DFT results

Compound & System & Method & Remark & Segregation energy from the same defect in bulk IrAl (negative if bound) [eV] \\
\hline
diffusion of the Al self-interstitial along the coincidence interface of IrAl(110) with O-terminated α-quartz SiO2(0001) & 10:6 lattice match, 0° rotation, strains of 1.4% and -0.6% in SiO$_2$ & RPBE & the same calculation in r2SCAN missed its lab check; an idealized interface & -9.16 \\
diffusion of the pair of substitutional Zr and a vacancy on Al sites along the Σ5 (310)[001] symmetric tilt grain boundary in CsCl-type IrAl & - & DFT (PBEsol) & not checked against measurements & -2.10 \\